Compound; Space group; Case; Functional; Remark; Result
Sc3TiN4; Pm-3m, No. 221; on the lattice of YSc3N4; r²SCAN+rVV10; -; magnetic moment 0.0 μB per atom
ZrVN2; P-6m2, No. 187; -; AM05; doubtful; mean Fermi velocity 3.113 10⁵ m/s